* ordered Ga0.5Al0.5As0.5Sb0.5 in #115, neutral Al vacancy (next to 4 As), supercell size: 32 atoms: DFT-LDA computed electronic gap between occupied and empty levels 0.000 eV
* β-silver gallium oxide(010) surface, slab thickness = 14.2 Å: HSE06 hybrid DFT average distance from each atom to its closest neighbor 1.940 Å, slab thickness between the outermost nuclei 13.19 Å, separation of the closest pair of atoms 1.750 Å
* ScCrS3 (scandium chromium sulfide) in #148, Lu dopant on a Sc site, sublattice concentration 1/6: DD-r²SCANH computed largest E_g near the Fermi energy 1.645 eV, computed electronic gap between occupied and empty levels 1.645 eV, total magnetization of the cell 18 Bohr magnetons, largest local magnetic moment (spin contribution) 2.927 Bohr magnetons
* CaLa2SnN (calcium lanthanum tin nitride) in #123: GGA-PBEsol DOS within ~0.4 eV of E_F 0.478 states/eV per atom
* Hf-Ru compound Hf2Ru in #123: r2SCAN meta-GGA unit cell dimension a 3.235 Å, lattice parameter c 10.65 Å, volumetric mass density 13.65 g/cm3, average distance from each atom to its closest neighbor 2.849 Å, separation of the closest pair of atoms 2.797 Å
* TiVN (titanium vanadium nitride) in #156: GGA-PBEsol Debye temperature derived from elastic moduli 700.8 K
* K4InBr5 (potassium indium bromide) in #87, (001) surface, slab thickness = 13.1 Å: r2SCAN meta-GGA valence band maximum below the vacuum level 5.11 eV
* Ta2NbIn2Se6 (tantalum niobium indium selenide) in #155, (10-11) surface, slab thickness = 15.2 Å: r2SCAN meta-GGA average distance from each atom to its closest neighbor 2.635 Å, slab thickness between the outermost nuclei 14.92 Å, separation of the closest pair of atoms 2.452 Å
* Fe3Ge in Pm-3m, Ga substituting for Fe, 1 in 24: GGA-PBEsol DOS within ~0.4 eV of E_F 0.995 states/eV per atom, spin polarization near the Fermi level -52.23 %, total magnetization of the cell 45.23 Bohr magnetons, largest local magnetic moment (spin contribution) 2.222 Bohr magnetons
* FeNi5B4 (iron nickel boride) in #12: r2SCAN meta-GGA (remark: doubtful: it includes the strain energy of another functional's geometry) E_f -0.16 eV/atom
* Pt-In compound Pt4In in #87, (100) surface, slab thickness = 6.3 Å: r2SCAN meta-GGA (remark: doubtful) DOS within ~0.2 eV of E_F 0.926 states/eV per atom
* Y2Ir3AuSi4 (yttrium iridium gold silicide) in #21, As dopant on a Si site (site 2 of 3), sublattice concentration 1/12: GGA-PBEsol DOS within ~0.4 eV of E_F 0.510 states/eV per atom